DFT results

crystal & system & method & remark & segregation energy from the same sort of site in bulk RuAl (negative if bound) at the most stable site [eV] \\
\hline
Cl substituting for Al at the Σ7 (321)[-111] symmetric tilt grain boundary in CsCl-type RuAl & 1.0 solute atoms per nm² & r2SCAN meta-GGA & not checked against measurements & -1.09 \\